Computed values

crystal & symmetry & system & theory & remark & result \\
\hline
rocksalt strontium monoselenide & Fm$\bar{3}$m, no. 225 & substitutional Na on the Sr site & r2SCAN+rVV10 with HSE06 band edges & further charges may be stable & full width at half maximum of the emission band at 300 K for electron capture at charge 0 0.33 eV \\
orthorhombic In$_4$NiLa & Cmcm, no. 63 & single In ↔ Ni site swap, charge: 0 & r2SCAN meta-GGA & - & energy required to interchange two atoms on nearby lattice sites 1.57 eV \\
olivine-type magnesium thioaluminate & - & substitutional F on the S site, 8d site (0.16, 0.5, 0.24) & r2SCAN with HSE06 band edges & - & number of unpaired electrons in the +1 charge state 0.00; number of unpaired electrons in the 0 charge state 1; number of unpaired electrons in the -1 charge state 0.00 \\
chalcopyrite beryllium silicon nitride & I$\bar{4}$2d, no. 122 & substitutional Li on the Be site & r2SCAN with HSE06 band edges & further charges may be stable & ZPL of the conduction-band-to-defect transition (initial charge state 0) 3.52 eV; Franck-Condon shift d$_{FC}$ for capture of an electron by a center of charge 0 0.79 eV; average vibrational quantum for electron capture by a centre of charge 0 96 meV; lower limit of the Huang-Rhys parameter for electron capture at q = 0 8.2; classical CC-diagram barrier to nonradiative electron trapping by a defect of charge 0 2.36 eV; vertical emission energy for radiative electron capture by the 0 state 2.73 eV \\
(10$\bar{1}$0)-oriented hexagonal delafossite silver iron oxide surface & - & AgO$_2$-terminated, with 2 Fe beneath, from the bulk band edges & HSE06 hybrid DFT & - & electron affinity (EA) 3.83 eV \\
enstatite (magnesium metasilicate) & - & Mg self-interstitial & r2SCAN with HSE06 band edges & further charges may be stable & number of unpaired electrons in the +2 charge state 0.00; number of unpaired electrons in the +1 charge state 1 \\
triclinic terbium pyrosilicate (Tb$_2$Si$_2$O$_7$) & P$\bar{1}$, no. 2 & (010) surface, terminated by O (out of 3 O), with O, 2 O (out of 3 O) and Si beneath, from the bulk band edges & r2SCAN meta-GGA & 4f levels left out & valence band maximum below the vacuum level 7.58 eV \\
Sc2MoO6 & P42/mnm & (101) surface, ending in ScO over O, from the bulk band edges & r2SCAN meta-GGA & - & valence band maximum below the vacuum level 7.08 eV \\
monoclinic samarium(III) iodate (Sm(IO$_3$)$_3$) & P2$_1$/c, no. 14 & Li interstitial defect, in equilibrium with the host's decomposition products & r2SCAN with HSE06 band edges & further charges may be stable & ΔH$_f$ (E$_F$ = E$_{VBM}$ + E$_g$/2) 0.99 eV \\
MgBe2Te3 & Cc & interstitial Te & r2SCAN+rVV10 with HSE06 band edges & - & (1+/2+) defect level above the top of the valence band 0.39 eV; (1+/2+) defect level below the bottom of the conduction band 2.37 eV; (0/1+) defect level above the top of the valence band 0.52 eV; (0/1+) defect level below the bottom of the conduction band 2.24 eV; (1-/0) defect level above the top of the valence band 2.01 eV; (1-/0) defect level below the bottom of the conduction band 0.75 eV \\
Ag7TaS6 & Pc & Fe on Ta's site & r2SCAN with HSE06 band edges & - & (0/1+) defect level above the top of the valence band 0.37 eV; (0/1+) defect level below the bottom of the conduction band 1.32 eV; (1-/0) defect level above the top of the valence band 0.63 eV; (1-/0) defect level below the bottom of the conduction band 1.06 eV; (2-/1-) defect level above the top of the valence band 1.04 eV; (2-/1-) defect level below the bottom of the conduction band 0.65 eV \\
(001)-oriented monoclinic ZnBa$_2$SbP surface & P2$_1$/m, no. 11 & Ba-terminated, with Sb beneath, from the bulk band edges & HSE06 hybrid DFT & - & valence band maximum below the vacuum level 2.43 eV \\